CuPbF$_4$ [No. 12], (010) slab, 11.5 Å film
functional: GGA-PBEsol
highest spin moment of any atom: 0.692 μ_B

V$_2$TiHfO$_8$ [No. 6]
functional: rSCAN
highest spin moment of any atom: 1.046 μ_B

Zn$_2$Hg$_4$Cd$_6$SbSe$_{11}$ [No. 8]
functional: PBEsol+D3(BJ)+U
remark: doubtful: the moment doesn't fit the electron count, so bands are partly filled on this k-mesh
highest spin moment of any atom: 0.119 μ_B

VRb$_2$F$_2$Cl$_4$ [No. 12]
functional: r²SCAN
highest spin moment of any atom: 0.799 μ_B